Simulation summary

When Sc₂In₂S (space group No. 166) is calculated with r2SCAN meta-GGA (remark: metallic, and in good metals electrons carry most of the heat), the Pugh's ratio B/G is 2.47, the longitudinal elastic wave velocity (v_l) is 4.49 km s⁻¹, the transverse elastic wave velocity v_t is 2.30 km s⁻¹, the Debye sound velocity v_D is 2.58 km s⁻¹, the Debye characteristic temperature is 272 K and the minimal lattice thermal conductivity (k_min) is 0.63 W/(m·K).

When C28H28Cu2I2N6S2 (space group P-1) is calculated with r²SCAN+rVV10, the 2p-projected electron count per C site in the occupied bands is 2.7, the occupied C 2p band centre relative to the VBM is -6.21 eV, the 3p-projected electron count per S site in the occupied bands is 3.8, the occupied S 3p band centre relative to the VBM is -3.79 eV, the 5p-projected electron count per I site in the occupied bands is 5.6 and the occupied I 5p band centre relative to the VBM is -2.09 eV.

When Y₂PdPt (space group No. 31) is calculated with r2SCAN meta-GGA, the density of states at the Fermi energy is 0.60 per eV per atom.

When NaUVO₅ (space group No. 15) is calculated with r²SCAN+U, the effective density of states in the valence band at 300 K is 8.8e+20 cm⁻³, the energy separation to the next valence band of the same spin is 0.00 eV and the energy separation between the spin-up and spin-down valence-band maxima is 2.50 eV.

We ran r2SCAN meta-GGA on SrMgAgZn₂ (space group No. 44) and found that its unscreened plasma energy of the conduction electrons is 5.98 eV, its lowest bare plasma energy over all polarisations is 5.57 eV, its lowest plasmon frequency is 9.70 eV, its negative of the ratio of the real to the imaginary part of the permittivity at 633 nm is 2.6, its total solar absorptance of an opaque surface is 23 % and its daylight transmission at 10 nm thickness is 44 %.

We ran r²SCAN+rVV10 on AgTe₂Se₃ (space group No. 139) and found that its EFG V_zz (Ag) is -3.30 ×10²¹ V/m², its EFG asymmetry parameter η at the Ag site is 0.00, its EFG V_zz (Te) is -32.9 ×10²¹ V/m² and its EFG asymmetry parameter η at the Te site is 0.00.

When La2CoGa4Sn2 (space group I4/mmm) is calculated with r2SCAN meta-GGA, the EFG V_zz (Sn) is 0.56 ×10²¹ V/m² and the EFG asymmetry parameter η at the Sn site is 0.71.

We ran r²SCAN+rVV10 shifted to the HSE06 gap on KBe2PuCl8 (space group R-3) and found that its RI (long-wavelength limit) is 1.68, its electronic dielectric constant is 2.83, its index of refraction at 589 nm is 1.70, its optical birefringence (λ → ∞) is 0.015, its refractive-index anisotropy at 589 nm is 0.016 and its Abbe number V_d is 54.